Calculated properties

- indium zinc oxide (amorphous, 1 In per 1 Zn), O atom (bonded to 1 In and 3 Zn; 2.95 Å from the defect) at an O vacancy holding one H (charge +1; as H on metal; the missing O was bonded to 3 In and 1 Zn; nearest metals Zn at 2.0 Å, In at 2.2 Å, In at 2.2 Å, In at 2.7 Å and Zn at 3.3 Å): LAK on r2SCAN geometries (remark: such values missed their lab check; a learned potential made the glass) quadrupole coupling C_Q of ¹⁷O -1.37 MHz
- gaseous AlCCl2H3O in the saturated vapor over solid Al3(OMe)3Cl6, molecular crystal, space group P21/c, 4 formula units per primitive cell: r2SCAN-D4//rev-vdW-DF2 (remark: the same calculation in rev-vdW-DF2 missed its lab check on differences between like compounds; melting and decomposition are ignored; this method overstates metal-organics' vapor pressures, on average over tenfold) mole fraction (at the temperature where the vapor pressure is 1 Torr) 1.5e-15
- α-cristobalite SiO2(101) surface with 4.9 single silanol groups per nm², Cl atom (in Cl2H2MoNO; bonded to Mo; accepting an H bond from O; one of 2 alike) of the adsorbed product of the step O-MoOCl3* + NH3 → O-MoOCl2(NH2)* + HCl (earlier: MoOCl4 binds at O-H and loses Cl as HCl), coverage 0.61 per nm²: PBEsol ΔSCF on r2SCAN+rVV10 geometries (remark: not checked against measurements; the product may have lower forms) core-level Cl 2p3/2 binding-energy shift (relative to Cl bonded to Mo in gaseous MoOCl4) -1.43 eV
- single Mo adatom on the Ru_0.75Zr_0.25 top layer of Ru(0001): DFT (PBEsol) (remark: not checked against measurements; the added element's arrangement is assumed) hopping diffusion barrier in the easiest direction 2.109 eV